Task: estimate the HSE result for Al3Co (P6_3/mmc).
Answer: density of states within about 0.4 eV of the Fermi level 0.159 states/eV per atom

Q: What does r²SCAN give for a La dopant on an Y site in InRh2Y2 (C2/m) (on 1 of 12 sublattice sites)?
A: The density of states within about 0.4 eV of the Fermi level is 0.611 states/eV per atom.

Q: What does HSE give for an As dopant on a Si site in Ni2Ta2GeSi (Pmc2_1) (on 1 of 4 sublattice sites)?
A: The density of states within about 0.4 eV of the Fermi level is 0.362 states/eV per atom.

Q: What does HISS give for Rh7Ru5 (P2/m)?
A: The density of states within about 0.4 eV of the Fermi level is 0.708 states/eV per atom.

Task: estimate the r²SCAN result for Sn substituting for Si (4-fold site) in Ce2Si7 (Cmmm) (1 in 28).
Answer: density of states within about 0.4 eV of the Fermi level 0.986 states/eV per atom

Task: estimate the GGA-PBEsol result for Mn3CrHf2 (R-3m).
Answer: density of states within about 0.4 eV of the Fermi level 1.018 states/eV per atom, spin polarisation near the Fermi level 21.19 % and largest spin moment on one atom 0.876 μB

Q: What does GGA-PBEsol give for a Ru dopant on an Ir site in Al2PtCo2IrMn2 (P-4m2) (on 1 of 4 sublattice sites)?
A: The density of states within about 0.4 eV of the Fermi level is 0.444 states/eV per atom, the spin polarisation near the Fermi level is 72.31 %, the net spin moment of the cell is 35.03 μB and the largest spin moment on one atom is 3.163 μB.

Q: What does r2SCAN+SOC give for Ga4YbMg (P-6m2) (remark: doubtful)?
A: The density of states within about 0.4 eV of the Fermi level is 1.383 states/eV per atom.